Calculated properties

## ZnInGaO₄ (indium gallium zinc oxide) [R3m], substitutional Ce on the Zn site (Ce_Zn), modeled as ordered, charge state q = +2
PBEsol results
remark: its small supercell probably lowers the symmetry
distance from Ce to O (the nearest O): 2.10 Å
stretching force constant between Ce and O (the nearest O): 10.2 eV/Å²
distance from Ce to O (the 2nd nearest O): 2.13 Å
stretching force constant between Ce and O (the 2nd nearest O): 10.0 eV/Å²
distance from Ce to O (the 3rd to 4th nearest O): 2.14 Å
stretching force constant between Ce and O (the 3rd to 4th nearest O): 9.4 eV/Å²